First-principles data

amorphous Al2O3 film surface with an areal OH density of 7.2/nm², reaction C3H7Cl2Si* + H2 → C3H8Cl2Si + H* at a full inhibitor layer of trichloro(propyl)silane (bound by Si(nPr)Cl3 + H* → SiC3H7Cl2* + HCl; 2.7 per nm²), 1.11 nm² surface unit cell by HSE06-D3(BJ)//r²SCAN+rVV10 (remark: r2SCAN+rVV10 missed its lab check on layers' densities and losses; a higher saddle may lie on the way; one patch of a glass that a learned potential made; other bonds change too; the slab has a lower form) => activation energy from the adsorbed state 2.07 eV, apparent activation energy relative to the separated reactants 1.94 eV
a-SiO2 with 4.1 surface OH sites per nm², etch step (*O)SiF3 + MeOH(g) → *OH + SiF3(OCH3)(g) (MeOH breaking the last Si-O back bond; once the site has reacted with 2 HF), at the Si atom initially coordinated to three F at 1.56, 1.57 and 1.57 Å and one O at 1.60 Å, breaking the 1.60 Å bond, 1.45 nm² supercell by HSE06-D3(BJ)//r²SCAN+rVV10 (remark: r2SCAN+rVV10 missed its lab check on barriers; one patch of a glass that a learned potential made; one site of one small amorphous model; the surface is metastable, as it has a lower form) => activation barrier relative to the adsorbed reactants 1.21 eV, ETS (relative to separated reactants) 0.56 eV, reverse activation energy relative to the adsorbed products 0.89 eV
otherwise clean GaN(11-20) surface, reaction H2(g) + C2H5* → H* + C2H6(g) (exchange with a surface group; the molecule's H atom bonds to the surface group's C atom, and the rest of the molecule stays on the surface) at a surface Ga atom, neighbouring N site occupied by H, cell area 1.14 nm² by r²SCAN+rVV10 (remark: not checked against measurements) => activation barrier relative to the adsorbed state 1.56 eV, TS energy vs. separated reactants 1.42 eV, reverse activation energy from the adsorbed products 1.87 eV, maximum uphill energy along the full pathway through desorption, from any state to any later one 1.56 eV
otherwise clean, 2×1-reconstructed (001) face of silicon with rebonded steps of type SB, reaction H* + H* → H2(g) (recombinative desorption) at two neighbouring rebonded atoms at a step's foot (Si-H and Ge-H), surface cell area 4.73 nm² by RPBE//r²SCAN+rVV10 (remark: r2SCAN+rVV10 missed its lab check on barriers; a structure isn't fully relaxed; the steps were kept buckled, though a level form with spins is lower in some methods) => forward reaction barrier, Ea,fwd 1.62 eV, reverse activation energy from the adsorbed products 0.31 eV